At the r2SCAN with HSE06 band edges level, N replacing Te (NTe) in CuFSrTe in P4/nmm shows a charge-state transition level (-1/0) referenced to the VBM of 0.69 eV and a charge-state transition level (-1/0) under the CBM of 1.85 eV.
According to r2SCAN with HSE06 band edges, Al replacing Si (AlSi) in Ag2BeS4Si in I-4 has a charge-state transition level (-1/0) referenced to the VBM of 0.21 eV and a charge-state transition level (-1/0) under the CBM of 3.17 eV.
At the DD-RSH-CAM level, Li replacing Zn (LiZn) in chalcopyrite-type zinc tin antimonide shows a charge-state transition level (-1/0) referenced to the VBM of 0.02 eV and a charge-state transition level (-1/0) under the CBM of 0.63 eV.
At the DFT-HSE06 level, Si replacing B (SiB) in Ca2B6O11 (dicalcium hexaborate) in P2_1/c (site multiplicity 4, Wyckoff letter e, coordinates 0.01 0.25 0.99) shows a charge-state transition level (-1/+1) referenced to the VBM of 5.18 eV and a charge-state transition level (-1/+1) under the CBM of 2.34 eV.
At the DFT-HSE06 level, a H interstitial (H_i) in CdSe2Zn in Cm shows a charge-state transition level (-1/+1) referenced to the VBM of 1.57 eV and a charge-state transition level (-1/+1) under the CBM of 0.27 eV.
According to DD-RSH-CAM, a H interstitial (H_i) in As3Sr2Zn2 in C2/m has a charge-state transition level (-1/+1) referenced to the VBM of 0.29 eV and a charge-state transition level (-1/+1) under the CBM of 0.39 eV.
At the DFT-HSE06 level, N replacing Se (NSe) in enargite-type copper selenophosphate (Wyckoff site 2a, x = 0, y = 0.15, z = 0.62) shows a charge-state transition level (-1/0) referenced to the VBM of 0.04 eV and a charge-state transition level (-1/0) under the CBM of 1.02 eV.
At the DD-RSH-CAM level, a H interstitial (H_i) in Bi25GaO39 in P1 shows a charge-state transition level (-1/+1) referenced to the VBM of 3.50 eV and a charge-state transition level (-1/+1) under the CBM of 0.54 eV.
At the DFT-HSE06 level, antisite Tm on the Zn sublattice (TmZn) in CsSe3TmZn in Cmcm (remark: further charges may be stable; 4f levels left out) shows a charge-state transition level (0/+1) referenced to the VBM of 2.62 eV and a charge-state transition level (0/+1) under the CBM of 0.45 eV.
According to DFT-HSE06, antisite Si on the S sublattice (SiS) in AgLa3S7Si in P6_3 (Wyck. 6c, x/a = 0.09, y/b = 0.26, z/c = 0.52) has a charge-state transition level (-2/-1) referenced to the VBM of 2.38 eV and a charge-state transition level (-2/-1) under the CBM of 0.42 eV.
According to DFT-HSE06, a Li vacancy (VLi) in InLiMo3O8 in P3m1 (remark: further charges may be stable) has a charge-state transition level (-1/0) referenced to the VBM of 0.78 eV and a charge-state transition level (-1/0) under the CBM of 1.90 eV.
According to DFT-HSE06, Cl replacing Se (ClSe) in LaSeF (lanthanum fluoroselenide) in P6_3/mmc has a charge-state transition level (0/+1) referenced to the VBM of 2.61 eV and a charge-state transition level (0/+1) under the CBM of 0.02 eV.